At the DFT-r2SCAN level, MnNi9Ga2 intermetallic [No. 123] shows a bulk modulus of 195 GPa.

At the DFT-r2SCAN level, BaI2·2H2O [No. 15] shows a bulk modulus of 24 GPa.

According to r²SCAN+rVV10, In5As3S3 [No. 8] has a bulk modulus of 39 GPa.

At the DFT-r2SCAN level, InGaAsP [R3m] shows a bulk modulus of 70 GPa.

At the DFT-r2SCAN level, manganese rhodium arsenide (Mn5RhAs3) [No. 38] shows a bulk modulus of 87 GPa.

According to DFT-r2SCAN, ordered Hf0.5Ti0.5Ru [No. 123] has a bulk modulus of 217 GPa.

At the DFT-r2SCAN level, cadmium indium aluminum sulfide (CdInAlS4) [No. 82] shows a bulk modulus of 37 GPa.

At the DFT-r2SCAN level, Sc2Ni2Sn intermetallic [No. 65] shows a bulk modulus of 103 GPa.